{"formula": "amorphous HfO₂ layer between (001)-oriented TiN electrodes with an additional 5.2 oxygen atoms per square nanometre", "case": "Hf atom (bonded to 6 O at 1.96 to 2.54 Å; 2.6 Å from the defect's centre; 5.5 Å into the amorphous HfO2 from the electrode's outer plane) at an O vacancy (4.2 Å into the amorphous HfO2 from the electrode's outer plane) in a stack", "xc": "r2SCAN ΔSCF", "remark": "atoms' shifts narrowly missed their lab check; one small model of the interface; the stack has a lower, rebuilt form; includes a wider rearrangement of the stack; atoms move off their sites; the defect has rebonded away from its first site; the oxide's binding energies are probably too high", "Hf 4f core-level shift relative to the free HfF₄ molecule (solid BE from E_F, molecular BE from E_vac) [eV]": -8.59}
{"formula": "an isolated pair of neutral Rh and Au atoms", "case": "lowest electronic state found, classical scattering by the repulsive part of the potential, by centre-of-mass energy", "xc": "scalar-relativistic PBE0", "remark": "not checked against measurements", "σ_MT(E = 100 eV) [Å²]": 5.31, "σ_MT(E = 300 eV) [Å²]": 3.49, "σ_MT(E = 1000 eV) [Å²]": 2.05, "σ_MT(E = 3000 eV) [Å²]": 1.17}